First-principles data

r2SCAN meta-GGA gives Na<sub>4</sub>MgZnCl<sub>4</sub>Br<sub>4</sub> (Immm) an energy of mixing from Na2MgCl2Br2 and Na2ZnCl2Br2 in the Cmmm structure of 0.526 meV/atom.